PBEsol run on AgCuTa₂ [P4mm] finished: DOS near EF (about ±0.2 eV) = 0.865 states/eV per atom, Fermi velocity averaged over the Fermi surface = 3.697 10⁵ m/s, directionally averaged bare plasma frequency = 5.146 eV, ωp (basal plane) = 5.672 eV, ωp ∥ c = 3.886 eV, orientationally averaged ρλ figure of merit = 8.577 10⁻¹⁶ Ω m²